DFT results

Formula, Case, Theory, Smallest bond length between H of the adsorbate and Mo of the surface [Å]
atomic H adsorbed on Mo(110) precovered with 1.1 PhEt per nm², "1.75 nm² cell, PhEt: ethylbenzene", rev-vdW-DF2, 1.94